- m-hafnium dioxide, F$_{O}$–F$_{i}$, charge -1, spin 1/2, on the O site with 3 Hf at a mean 2.08 Å, about C1 symmetry, nucleus: Hf with 7 O at 2.04 to 2.21 Å, 4.06 Å from the atom with the most spin: DFT-HSE06 (remark: hardly checked against measurements for such a metal; the orbital term is left out, and may be large; the isotropic part lacks core polarization) isotropic component of the ¹⁷⁷Hf hyperfine tensor 21.3 MHz, dipolar ¹⁷⁷Hf hyperfine coupling constant T (A∥ = a$_{iso}$ + 2T) -0.78 MHz